DFT results

According to RPBE//rev-vdW-DF2, *NHNH → *NHN + *H over Mo(111) has an ETS − EIS, with the adsorbed reactant as initial state of 0.87 eV and an apparent activation barrier, referenced to the gas-phase reactant of -1.35 eV.
At the optB88-vdW//rev-vdW-DF2 level, the reaction Ru(acac)(CO)* → Ru(acac)* + CO* on Ru(10-11) (acac: acetylacetonate) (remark: the same calculation in rev-vdW-DF2 missed its lab check) shows an ETS − EIS, with the adsorbed reactant as initial state of 0.46 eV.